Simulation summary

r2SCAN molecular dynamics predicts that one impact of a neutral 50 eV Ar atom on F-passivated 2×1 Si(100) surface with each dimer atom capped by a single F (incident along the normal, aimed at a point 0.1 Å from the middle of the widest gap between the top atoms, on a line that passes 1.89 Å from Si 1.2 Å below the top and 0.15 Å from Si 2.5 Å below the top, slab at 0 K) (remark: one trajectory, not a mean) has a r_min(projectile–F) over the trajectory of 2.70 angstrom, a r_min(projectile–Si) over the trajectory of 1.38 angstrom, a maximum Si recoil energy in the slab of 36.10 eV and a maximum F recoil energy in the slab of 0.26 eV.